Computed values

3C-SiC, Co$_\text{Si}$ center, 3C polytype, charge -1, spin 2, about D2d symmetry, nucleus: Co with 4 C at 1.99 Å, part of the defect and with the most spin | r2SCAN on HSE06 geometries (remark: not checked against measurements) | quadrupole coupling eQVzz/h of ⁵⁹Co 163 MHz